Computed values

V₄GaAl₄ (I4/mmm) was studied in r²SCAN, where its ε2 at 3 eV excluding the intraband (Drude) term equals 20 and its ε2 at 5 eV excluding the intraband (Drude) term equals 11.

Sc4AgAu2Zn (R-3m) was studied in r²SCAN, where its ε2 at 0.5 eV excluding the intraband (Drude) term equals 74, its ε2 at 0.75 eV excluding the intraband (Drude) term equals 24, its ε2 at 1 eV excluding the intraband (Drude) term equals 11, its ε2 at 1.25 eV excluding the intraband (Drude) term equals 8.8, its ε2 at 1.5 eV excluding the intraband (Drude) term equals 8.4 and its ε2 at 2 eV excluding the intraband (Drude) term equals 7.2.

Within r²SCAN, Ti₃Ta₃Ir₂ (R32) is found to have an ε2 at 3 eV excluding the intraband (Drude) term of 15 and an ε2 at 5 eV excluding the intraband (Drude) term of 13.

Within r2SCAN+rVV10, Cs₃GaTe₄ (Imm2) is found to have an ε2 at 3 eV excluding the intraband (Drude) term of 1.2 and an ε2 at 5 eV excluding the intraband (Drude) term of 5.6.

Y₂CuGa₂Ge (P-6m2) was studied in r²SCAN, where its ε2 at 0.5 eV excluding the intraband (Drude) term equals 28, its ε2 at 0.75 eV excluding the intraband (Drude) term equals 28, its ε2 at 1 eV excluding the intraband (Drude) term equals 27, its ε2 at 1.25 eV excluding the intraband (Drude) term equals 20, its ε2 at 1.5 eV excluding the intraband (Drude) term equals 17 and its ε2 at 2 eV excluding the intraband (Drude) term equals 13.

Within r²SCAN, Nb₂Co₂Ir (P4/mbm) is found to have an ε2 at 3 eV excluding the intraband (Drude) term of 30 and an ε2 at 5 eV excluding the intraband (Drude) term of 12.

rock-salt LuTe (Fm-3m) was studied in r2SCAN+rVV10, where its ε2 at 0.5 eV excluding the intraband (Drude) term equals 4.2, its ε2 at 0.75 eV excluding the intraband (Drude) term equals 2.9, its ε2 at 1 eV excluding the intraband (Drude) term equals 3.0, its ε2 at 1.25 eV excluding the intraband (Drude) term equals 4.4, its ε2 at 1.5 eV excluding the intraband (Drude) term equals 5.2 and its ε2 at 2 eV excluding the intraband (Drude) term equals 4.5.

Hf₅Sn₃N (P6₃/mcm) was studied in r²SCAN, where its ε2 at 0.5 eV excluding the intraband (Drude) term equals 37, its ε2 at 0.75 eV excluding the intraband (Drude) term equals 30, its ε2 at 1 eV excluding the intraband (Drude) term equals 21, its ε2 at 1.25 eV excluding the intraband (Drude) term equals 19, its ε2 at 1.5 eV excluding the intraband (Drude) term equals 18 and its ε2 at 2 eV excluding the intraband (Drude) term equals 19.

ZrIrSn (P-62m) was studied in r²SCAN, where its ε2 at 3 eV excluding the intraband (Drude) term equals 20 and its ε2 at 5 eV excluding the intraband (Drude) term equals 11.

MgAg₂Ga₂ (I4/mmm) was studied in r²SCAN, where its ε2 at 3 eV excluding the intraband (Drude) term equals 8.0 and its ε2 at 5 eV excluding the intraband (Drude) term equals 2.6.

Within r²SCAN, CrFe₃ (Pm-3n) is found to have an ε2 at 3 eV excluding the intraband (Drude) term of 21 and an ε2 at 5 eV excluding the intraband (Drude) term of 7.8.

Within r²SCAN, Sr₂AgZnN (P2₁/m) is found to have an ε2 at 3 eV excluding the intraband (Drude) term of 5.9 and an ε2 at 5 eV excluding the intraband (Drude) term of 3.6.

La2MgCoSn (P4/mmm) was studied in r²SCAN, where its ε2 at 0.5 eV excluding the intraband (Drude) term equals 47, its ε2 at 0.75 eV excluding the intraband (Drude) term equals 51, its ε2 at 1 eV excluding the intraband (Drude) term equals 51, its ε2 at 1.25 eV excluding the intraband (Drude) term equals 33, its ε2 at 1.5 eV excluding the intraband (Drude) term equals 17 and its ε2 at 2 eV excluding the intraband (Drude) term equals 14.

Hf₂MnPt (P4/mmm) was studied in r²SCAN, where its ε2 at 3 eV excluding the intraband (Drude) term equals 8.6 and its ε2 at 5 eV excluding the intraband (Drude) term equals 10.

Fe2VGa (Fm-3m) was studied in r²SCAN, where its ε2 at 0.5 eV excluding the intraband (Drude) term equals 60, its ε2 at 0.75 eV excluding the intraband (Drude) term equals 40, its ε2 at 1 eV excluding the intraband (Drude) term equals 31, its ε2 at 1.25 eV excluding the intraband (Drude) term equals 31, its ε2 at 1.5 eV excluding the intraband (Drude) term equals 30 and its ε2 at 2 eV excluding the intraband (Drude) term equals 21.

Mg₂RuGe (P6₃/mmc) was studied in r²SCAN, where its ε2 at 0.5 eV excluding the intraband (Drude) term equals 26, its ε2 at 0.75 eV excluding the intraband (Drude) term equals 14, its ε2 at 1 eV excluding the intraband (Drude) term equals 17, its ε2 at 1.25 eV excluding the intraband (Drude) term equals 17, its ε2 at 1.5 eV excluding the intraband (Drude) term equals 18 and its ε2 at 2 eV excluding the intraband (Drude) term equals 9.6.